Simulation summary

compound; symmetry; system; theory; remark; result; experiment
corundum-type In2O3; R-3c; (0001) surface, 4.9 Å film; DFT-LDA; -; calculated electronic band gap 1.33 eV; bulk In2O3 (corundum (α), R-3c): optical gap = 3.7 eV
LiGeSi; R3m; (11-20)-oriented surface, film thickness 9.7 Å; r2SCAN+D3(BJ)-ATM; -; D(E) averaged from about 0.2 eV below to about 0.2 eV above E_F 0.262 states/eV per atom; -
wurtzite magnesium telluride; P6_3mc; (10-10)-oriented surface, film thickness 8.0 Å; DFT (PBE); -; electron affinity 3.35 eV; -
ReMoTa2S8; Cm; nanosheet, layer count 2; r2SCAN+rVV10; -; D(E) averaged from about 0.2 eV below to about 0.2 eV above E_F 0.323 states/eV per atom; -
D022 vanadium trialuminide; I4/mmm; (100)-oriented surface, film thickness 7.5 Å; DFT (PBE); -; work function Φ 4.40 eV; -
WSeTe; P63mc; sheet, 3 layers; rVV10; doubtful; electron affinity 5.25 eV; -
Sn2Si3Ge5; Imm2; P_{Ge} defect (next to 4 Si), P doping level: 10%; DFT-LDA; -; calculated gap between the highest occupied and lowest unoccupied levels 0.000 eV; -
GaP (gallium phosphide); R-3m; (0001)-oriented surface, film thickness 6.4 Å; DFT-LDA; -; IP 5.16 eV; GaP (F-43m): ionisation energy = 5.86 eV
SnSi5C6; Cm; Al_{Si} defect (site 3 of 5), 1/10 substitution; DFT (PBEsol); -; "lattice constant a 16.62 angstrom; b 3.148 angstrom; lattice constant c 5.205 angstrom; ⟨d_NN⟩ (dopant site, 4-fold coordination) 1.996 angstrom; ΔV/V (per-atom volumes) 1.160 %"; -
LuReNiAl; F-43m; -; DFT (PBEsol); -; bulk modulus 153 GPa; -
ZrHfN2; P-6m2; H_{i}[0] defect, 36-atom supercell, referenced to the pure elements; DFT (PBEsol); -; E_form 0.58 eV; -
TiNbBa2O6; P4/mmm; V_{O}[0] defect (next to 2 Nb), supercell of 30 atoms; DFT (PBEsol); -; "mean outward displacement of first-shell atoms from the defect site 0.035 angstrom; maximum host-atom displacement 0.053 angstrom"; -